Calculated properties

| Crystal | Space group | System | Method | Result |
|---|---|---|---|---|
| AlAu2CoO4 | R-3m, no. 166 | - | HSE06 | calculated energy gap 1.71 eV |
| NiBr2O6 | Pa-3, no. 205 | - | r2SCAN+U | bulk elastic modulus 38 GPa |
| Mg4B6O13 | I-43m, no. 217 | - | r2SCAN | crystallographic density D_x 2.94 g/cc; formation energy with respect to competing phases 19 meV per atom; atomization energy per atom 6.29 eV atom⁻¹ |
| PbSe4 | P21 | - | r2SCAN+rVV10 | cell volume per atom 28.3 Å³/atom |
| zincblende CdO | - | temperature: 300 | Boltzmann equation in r2SCAN | mean relative phonon linewidth at 300 K (BTE, r2SCAN) 1.24 %; off-diagonal fraction κ_OD/κ_L at 300 K (BTE, r2SCAN) 1.38 % |
| FeMn2C | P21/c, no. 14 | - | r2SCAN | crystallographic density D_x 7.16 g/cc; formation energy with respect to competing phases 121 meV per atom; atomization energy per atom 4.62 eV atom⁻¹; DOS at E_F 0.49 per eV per atom |
| Cr2AlB2 | Cmmm | - | PBEsol | crystallographic density D_x 5.48 g/cc; formation energy with respect to competing phases -11 meV per atom; DOS at E_F 0.45 per eV per atom |
| LiO2 | Cccm | - | r2SCAN, with HSE06's ε∞ | maximum phonon frequency ω_max at Γ (with NAC) 1254 cm⁻¹; Pekar factor 1/ε_∞ − 1/ε_0 0.279 |
| K2AuAl3Te6 | C2/c | - | HSE06 | calculated direct gap E_g^dir 2.43 eV |
| ordered Ga0.5Al0.5N | P3m1, no. 156 | temperature: 300 | r2SCAN | highest principal lattice thermal conductivity (LTC) at 300 K from an r2SCAN phonon BTE calculation 213.21 W/(m·K); Tr(κ_L)/3 of the isotopically pure material at 300 K (BTE, r2SCAN functional) 200.47 W/(m·K); Γ_4ph/Γ_total of heat-carrying phonons at 300 K (r2SCAN, BTE) 2.6 %; phonon MFP at 50% of cumulative κ_L at 300 K from the Boltzmann transport equation with r2SCAN 528.1 nm; κ_ph,a (300 K, r2SCAN BTE) 213.21 W/(m·K); phonon thermal conductivity along b at 300 K from r²SCAN Boltzmann transport calculations 213.21 W/(m·K) |
| TiO2 | Pbcn, no. 60 | gap: HSE06, wavelength: 589, thickness: 500 | r2SCAN | calculated Kane parameter E_p for the transition across the lowest direct bandgap 0.00 eV |
| ordered Hf0.5Zr0.5O2 | P-4m2, no. 115 | - | G₀W₀@r2SCAN, with spin-orbit coupling where it matters, at 300 K | hole DOS effective mass (G0W0) 8.17 m₀ |
| AuNa2Sb | Cmcm, no. 63 | temperature: 600, carriers: electrons, doping: 19 | strained cells' stresses (r2SCAN+rVV10) | AMSET input longitudinal modulus 52 GPa |
| Mg2Ni3O8 | C2/m | temperature: 300 | Boltzmann equation in r2SCAN+U | average κ_lat (r2SCAN+U, 300 K) 25.63 W/(m·K); lowest directional κ_L at 300 K (r2SCAN+U, phonon BTE) 15.97 W/(m·K); ratio of κ_ph along the most conductive direction to that along the least conductive (300 K, Boltzmann equation, r²SCAN+U) 1.96; mean fractional linewidth ⟨Γ/ω⟩ at T = 300 K from the r2SCAN+U phonon Boltzmann equation 0.76 %; κ_C/(κ_P + κ_C) at T = 300 K (r2SCAN+U phonon BTE) 1.39 % |
| FeLaSi3 | I4mm, no. 107 | - | r2SCAN with the coupling to phonons | Sommerfeld coefficient γ (r2SCAN, SOC-corrected where applicable) 7.01 mJ/(mol K²) |
| Ga12PtTb4 | Im-3m, no. 229 | - | r2SCAN, quasi-harmonic to first order | average linear CTE at 300 K (r2SCAN) 14.9 ppm/°C; linear thermal expansivity α averaged from 300 K to 1000 K using the r2SCAN meta-GGA 15.4 ppm/°C; average Grüneisen parameter at 300 K (r2SCAN) 1.82; constant-volume thermal pressure coefficient at 300 K from the r2SCAN functional 3.93 MPa/K |
| (11-22) BiSnIn surface | P63/mmc, no. 194 | - | r2SCAN+rVV10 | work function Φ 4.23 eV |
| Zn2CuS2I | P3m1, no. 156 | - | HSE06 | calculated direct gap E_g^dir 2.05 eV |
| CdGeTe2 | Pnma, no. 62 | - | r2SCAN+rVV10 | formation energy from the elements -0.20 eV atom⁻¹ |
| V2Mo | I4/mmm | - | r2SCAN | cell volume per atom 13.9 Å³/atom |
| WVSe2S2 | P-6m2, no. 187 | - | derived from Berry phases for the Born charges (r2SCAN+U+rVV10) | mean Born dynamical charge on W -0.44 e |
| KNaAl2Sb8 | Pmn21 | temperature: 600, bands: hse06, carriers: electrons, doping: 19 | strained cells' stresses (r2SCAN+rVV10) | AMSET input longitudinal modulus 49 GPa |
| Pt2TiO6 | P42/mnm | temperature: 300 | r2SCAN+U | maximum directional κ_L at 300 K from the r2SCAN+U phonon Boltzmann transport equation 36.30 W/(m·K); orientation-averaged κ_ph at 300 K with all elements monoisotopic (Boltzmann transport, r2SCAN with a Hubbard U correction) 30.21 W/(m·K); 4-phonon to total scattering rate ratio τ_4ph⁻¹/τ_tot⁻¹ for heat-carrying modes (phonon BTE, r2SCAN+U, 300 K) 3.6 %; Λ_50 (r2SCAN+U phonon BTE, 300 K) 85.3 nm; a-axis lattice thermal conductivity κ_lat at 300 K (r2SCAN+U, phonon BTE) 26.65 W/(m·K); lattice thermal conductivity along the b axis at 300 K (BTE, r2SCAN+U) 26.65 W/(m·K) |
| PtBe4Al | R-3m | - | phonons alone in r2SCAN, at 300 K | electronic mean free path ℓ at T = 300 K calculated with r²SCAN 15.8 nm |